Simulation summary

| formula | space group | system | functional | remark | result |
|---|---|---|---|---|---|
| Sc₂Au₂Zn₃ | C2/m, monoclinic | +1.2% isotropic strain within the (100) plane | DFT (r2SCAN) | - | density of states within about 0.2 eV of the Fermi level 0.464 states/eV per atom; energy relative to the unstrained cell 2.033 meV/atom; mean in-plane stress, positive in tension 1.565 GPa |
| Co₂IrAl₄ | R3̄m, rhombohedral | in the Co₂NiAl₄ lattice | optPBE-vdW | - | density of states within about 0.2 eV of the Fermi level 0.583 states/eV per atom |
| SnPt₂STe₄Se | Cm, monoclinic | - | DFT (LDA) | - | density of states within about 0.2 eV of the Fermi level 0.210 states/eV per atom |
| TaMn₂In | P4/mmm, tetragonal | - | v2-sregTM | - | density of states within about 0.2 eV of the Fermi level 0.559 states/eV per atom; mean Fermi velocity 1.947 10⁵ m/s; spin polarisation near the Fermi level -55.32 %; largest spin moment on one atom 1.193 μB |
| NbPt₂Se₄Te₂ | Cm, monoclinic | - | rev-vdW-DF2 | doubtful: the average over energy may be far from the value at the Fermi level itself, and can even change the other way | density of states within about 0.2 eV of the Fermi level 0.476 states/eV per atom |
| Fe2Mn | Immm | - | DFT (r2SCAN) | not the ground state | density of states within about 0.2 eV of the Fermi level 0.704 states/eV per atom; mean Fermi velocity 3.921 10⁵ m/s; spin polarisation near the Fermi level -58.40 %; largest spin moment on one atom 3.619 μB |
| Co4Hf2Si3Ge | Amm2 | - | DFT (r2SCAN) | - | density of states within about 0.2 eV of the Fermi level 0.454 states/eV per atom |
| Mn₂Ge | P6₃/mmc, hexagonal | uniaxial strain ε = -2% along [0001] | DFT-PBEsol | - | density of states within about 0.2 eV of the Fermi level 0.979 states/eV per atom; spin polarisation near the Fermi level -14.01 %; largest spin moment on one atom 2.053 μB; energy relative to the unstrained cell 5.629 meV/atom; uniaxial stress, positive in tension -7.185 GPa |
| ordered In₀.₅Ga₀.₅As | R3̄m, rhombohedral | +1.5% equibiaxial strain in (112̄0), other strain components zero | hybrid DFT (HSE06) | - | density of states within about 0.2 eV of the Fermi level 0.474 states/eV per atom; mean Fermi velocity 8.394 10⁵ m/s |
| bismuth monotelluride | Fm3̄m, cubic | - | rSCAN | doubtful | density of states within about 0.2 eV of the Fermi level 0.804 states/eV per atom |
| TiTaRe4 | F-43m | on the lattice of TiTaCr4 | DFT (r2SCAN) | - | density of states within about 0.2 eV of the Fermi level 0.841 states/eV per atom |
| Ta₂GaC MAX phase | - | - | optB88-vdW | - | density of states within about 0.2 eV of the Fermi level 0.409 states/eV per atom |
| HfNb₂In | P4/mmm, tetragonal | - | r²SCAN+SOC | - | density of states within about 0.2 eV of the Fermi level 0.901 states/eV per atom |
| titanium monoselenide | Pnma, orthorhombic | uniaxial strain ε = +1.6% along [001] | DFT (r2SCAN) | - | density of states within about 0.2 eV of the Fermi level 0.531 states/eV per atom; energy relative to the unstrained cell 1.648 meV/atom; uniaxial stress, positive in tension 1.958 GPa |
| CdV₂S₆ | C2/m, monoclinic | - | optB88-vdW | doubtful | density of states within about 0.2 eV of the Fermi level 0.416 states/eV per atom |
| Cu3BiO4 | I-42m | - | OFR2 | - | density of states within about 0.2 eV of the Fermi level 0.583 states/eV per atom; spin polarisation near the Fermi level -44.31 %; largest spin moment on one atom 0.272 μB |
| Co3Si | P63/mmc | +1% uniaxial strain along [0001] | hybrid DFT (HSE06) | - | density of states within about 0.2 eV of the Fermi level 0.483 states/eV per atom; energy relative to the unstrained cell 1.383 meV/atom; uniaxial stress, positive in tension 4.655 GPa |
| Fe₉Pt | P6̄m2, hexagonal | in the Ru₉Pt lattice | LAK | - | density of states within about 0.2 eV of the Fermi level 1.085 states/eV per atom; spin polarisation near the Fermi level -75.62 %; largest spin moment on one atom 3.111 μB |
| Cu3Co4Si | I4/mmm | - | DFT-PBEsol | - | density of states within about 0.2 eV of the Fermi level 1.093 states/eV per atom; spin polarisation near the Fermi level -67.15 %; largest spin moment on one atom 0.801 μB; magnetocrystalline anisotropy (positive for an easy axis) 0.003 meV/atom; magnetocrystalline anisotropy per volume (positive for an easy axis) 0.040 MJ/m³; orbital moment of the most magnetic element 0.045 μB |
| ordered Sn₂CTe₀.₅Se₀.₅ | P6̄m2, hexagonal | - | DFT (r2SCAN) | - | density of states within about 0.2 eV of the Fermi level 0.379 states/eV per atom |
| Zr2I4BrCl | Pm | at 6 GPa | MS0 | - | density of states within about 0.2 eV of the Fermi level 0.349 states/eV per atom |
| LaY2B6 | R-3m | +1% biaxial strain in the (0001) plane | hybrid DFT (HSE06) | - | density of states within about 0.2 eV of the Fermi level 0.318 states/eV per atom |
| Ti₄TaAl₅ | P4/mmm, tetragonal | - | DFT (LDA) | - | density of states within about 0.2 eV of the Fermi level 0.795 states/eV per atom |
| Hf2Zr2CN3 | P3m1 | at 3 GPa | DFT (r2SCAN) | - | density of states within about 0.2 eV of the Fermi level 0.244 states/eV per atom |
| PdAu₄Ag | F4̄3m, cubic | - | DFT-PBEsol | - | density of states within about 0.2 eV of the Fermi level 0.329 states/eV per atom |
| tin selenide | P6₃/mmc, hexagonal | - | DFT (LDA) | - | density of states within about 0.2 eV of the Fermi level 0.219 states/eV per atom; mean Fermi velocity 7.036 10⁵ m/s |
| Au₄MnGa | Cmmm, orthorhombic | - | DFT (r2SCAN) | - | density of states within about 0.2 eV of the Fermi level 0.283 states/eV per atom; spin polarisation near the Fermi level -7.36 %; shear modulus (Hill average) 20.78 GPa; Young's modulus (Hill average) 59.16 GPa; largest spin moment on one atom 4.232 μB; Poisson's ratio (Hill average) 0.424 |
| Hf₂PtS₄Te₂ | P3m1, trigonal | - | r²SCAN+D3(BJ) | - | density of states within about 0.2 eV of the Fermi level 0.136 states/eV per atom |
| CdHgS2 | P4/mmm | - | DFT (r2SCAN) | - | density of states within about 0.2 eV of the Fermi level 0.236 states/eV per atom; mean Fermi velocity 4.769 10⁵ m/s; shear modulus (Hill average) 26.88 GPa; Young's modulus (Hill average) 72.51 GPa; elastic constant C11 119.3 GPa; elastic constant C12 57.20 GPa |
| Ir₂NbGe₂ | I4/mmm, tetragonal | - | rev-vdW-DF2 | - | density of states within about 0.2 eV of the Fermi level 0.498 states/eV per atom |
| MgV₄Co₅ | P4/mmm, tetragonal | - | LAK | - | density of states within about 0.2 eV of the Fermi level 0.434 states/eV per atom; spin polarisation near the Fermi level 72.07 %; largest spin moment on one atom 1.694 μB |
| ScTi₂N₃ | P3̄m1, trigonal | - | hybrid DFT (HSE06) | - | density of states within about 0.2 eV of the Fermi level 0.237 states/eV per atom |